| crystal | space group | system | functional | remark | result |
|---|---|---|---|---|---|
| hexagonal TiIrGe | P-6m2 | ε_[0001] = +0.75%, uniaxial | DFT (PBEsol) | - | average DOS within approximately ±0.2 eV of the Fermi level 0.675 states/eV per atom; avg. Fermi velocity v_F 4.161 10⁵ m/s; E_strain 0.963 meV atom⁻¹; applied uniaxial stress (σ > 0 for tension) 2.533 GPa |
| orthorhombic Rb2CuAuC4 | Pmmm | at 1 GPa | evGW@r2SCAN | - | computed minimum direct band gap 3.604 eV |
| NaAuAl2Se4 | I-4 | - | DFT (PBEsol) | doubtful | average electronic part of the relative permittivity 7.080; direction-averaged n(0) 2.661 |
| RbLuIn2I6 | R3 | - | DFT (PBEsol) | - | cell volume per atom 45 Å3/atom |
| Hf2Ti2SSe7 | P3m1 | -1% biaxial strain in the (0001) plane | vdW-DF2 | - | average DOS within approximately ±0.4 eV of the Fermi level 0.284 states/eV per atom; avg. in-plane stress (+ = tension) -1.196 GPa |
| tetragonal TiAl2Si | I4/mmm | fixed ZrAl2Si cell | DFT (r2SCAN) | - | lowest optical phonon frequency at Γ (imaginary shown as negative) 148.2 cm^-1; ρ_ab (phonon-limited, 300 K) 49.63 micro-ohm cm; ρ_ph(300 K) along c 36.54 micro-ohm cm; λ_ep 0.564; 300 K electron mean free path 3.761 nm |
| orthorhombic Mg2WO5 | Cmcm | - | DFT (r2SCAN) | - | hole effective mass (harmonic mean over directions) 1.803 mₑ |
| orthorhombic YInSe3 | Pnma | - | DFT (r2SCAN) | - | lowest optical phonon frequency at Γ (imaginary shown as negative) -39.23 cm^-1; average electronic part of the relative permittivity 9.078; direction-averaged n(0) 3.013 |